With PBEsol on HSE06 geometries, we obtain for the Ca_Zr–Cl_O pair in monoclinic zirconia (charge 0, spin 1/2, on the O site with 3 Zr at a mean 2.09 Å, about C1 symmetry, nucleus: Zr with 7 O at 2.07 to 2.29 Å and 1 Cl at 2.87 Å, 2.13 Å from the atom with the most spin) (remark: this charge is never the stable one; the isotropic part is numerically unsure by about 3 MHz; the isotropic part lacks core polarization) an isotropic ⁹¹Zr hyperfine coupling a of 4.55 MHz.